Calculated properties

Al5As3S3 (Pmm2, No. 25), native As interstitial (As_i) / r2SCAN with HSE06 band edges / unpaired electrons (charge +2): 1 / unpaired electrons (charge +1): 0.00 / unpaired electrons (charge 0): 1 / unpaired electrons (charge -1): 0.00
AsCd2Na3O6 (C2/m, No. 12), Si atom occupying an As lattice site (Si_As) / r2SCAN with HSE06 band edges (remark: further charges may be stable) / unpaired electrons (charge 0): 1 / unpaired electrons (charge -1): 0.00
Cr2GaO8Rb (C2/m, No. 12), native Ga interstitial (Ga_i) / r2SCAN with HSE06 band edges / unpaired electrons (charge +3): 0.00 / unpaired electrons (charge +2): 1 / unpaired electrons (charge +1): 0.00 / unpaired electrons (charge 0): 1
wurtz-stannite CdLi2S4Sn, Li on the Sn site (Li_Sn) / r2SCAN with HSE06 band edges / unpaired electrons (charge +3): 0.00 / unpaired electrons (charge +1): 0.00 / unpaired electrons (charge -1): 0.00 / unpaired electrons (charge -2): 1 / unpaired electrons (charge -3): 0.00
GeInLaS4 (P2_1, No. 4), Al atom occupying a Ge lattice site (Al_Ge) / r2SCAN+rVV10 with HSE06 band edges / unpaired electrons (charge +1): 0.00 / unpaired electrons (charge 0): 1 / unpaired electrons (charge -1): 0.00
BaSnS3 (Pnma), La on Ba's site / r2SCAN+rVV10 with HSE06 band edges (remark: further charges may be stable) / unpaired electrons (charge +1): 0.00 / unpaired electrons (charge 0): 1
GeS3Sn (P2_1/c, No. 14), S on the Sn site (S_Sn) / r2SCAN+rVV10 with HSE06 band edges (remark: further charges may be stable) / unpaired electrons (charge +2): 0.00 / unpaired electrons (charge +1): 1 / unpaired electrons (charge 0): 0.00
anatase titanium dioxide, Si atom occupying a Ti lattice site (Si_Ti) / r2SCAN with HSE06 band edges / unpaired electrons (charge +3): 1 / unpaired electrons (charge +2): 0.00 / unpaired electrons (charge 0): 0.00